Simulation summary

perovskite-type SrTiO3 in which calcium replaces 1 of the strontium atoms and hafnium replaces 1 of the titanium atoms in 8 formula units, one quasi-random structure, cell and atomic positions fully optimized by LDA (remark: not checked against measurements; the perovskite cell's tilts and polarity may come from its cation order) => total energy relative to the perovskite end members (0.875 SrTiO3 + 0.125 CaHfO3) 73.2 meV per formula unit